Computed values

[r2SCAN+rVV10] bare W(110), reaction SiMe3(NEt2) → C7H18NSi* + H* (by C-H scission; SiMe3(NEt2) = (diethylamino)trimethylsilane), 1.13 nm² cell: q_Bader of the reacting W atom at the transition state = 0.23 e, q_Bader of the reacting C atom at the transition state = -0.99 e, q_Bader of the reacting H atom at the transition state = -0.10 e